{"compound": "Ru2Si", "space_group": "Pnma", "system": "0.2 at.% excess Ru", "method": "r2SCAN + dilute-defect thermodynamics", "remark": "this method missed its lab check on diffusion in compounds", "effective activation energy for Ru vacancy-mediated diffusion along the a axis at 300 °C (formation + migration) [eV]": 3.59, "effective activation energy for Si vacancy-mediated diffusion along the a axis at 300 °C (formation + migration) [eV]": 4.40}
{"compound": "pristine (010) facet of Pnma NiSi (smallest lattice constant b)", "system": "F atom (in F5W; bonded to W; F-W 1.91 Å; one of 3 alike) of reacted WF6 (split into F5W (on Si) and F (on Si)), coverage 0.89 per nm²", "method": "PBEsol ΔSCF on r2SCAN+rVV10 geometries", "remark": "not checked against measurements; the thin slab distorts; the surface is metastable, as it has a lower form; other products may be lower", "F 1s BE shift (after adding the work function of the surface without adsorbates, reference: F attached to W in WF6 vapor) [eV]": -4.20}
{"compound": "a-Al2O3 functionalized with OH at 7.2 groups/nm²", "system": "C atom (bonded to 3 H and Si; C-Si 1.88 Å; one of 2 alike) of intact adsorbed trimethyl(pyrrolidino)silane, coverage 0.90 per nm²", "method": "r2SCAN ΔSCF on r2SCAN+rVV10 geometries", "remark": "its lab check passed, but had no case like this; one small patch, and a learned potential made the glass; the surface is metastable, as it has a lower form; a bond of the surface opens", "BE(C 1s) relative to E_vac of the surface prior to adsorption (single-line experimental calibration) [eV]": 290.10}
{"compound": "amorphous Si44N62H26 (a model of SiN:H at 20 at.% H concentration)", "system": "reaction Si-N + H2 → Si-H + H-N of one molecule with one Si-N bond, at one 1.8 Å bond picked as typical, with the attacked Si bonded to 4 N, and the leaving N to 3 Si at angles of 113° and 140° to the bond", "method": "r2SCAN+rVV10", "remark": "this method missed its lab check on reaction energies; the glass is a bond-switching model", "Gibbs energy of reaction ΔrG (25 °C, all partial pressures 1 bar) [eV]": 1.88, "Gibbs energy of reaction ΔrG (400 °C, all partial pressures 1 bar) [eV]": 2.38, "Gibbs energy of reaction ΔrG (900 °C, all partial pressures 1 bar) [eV]": 3.04}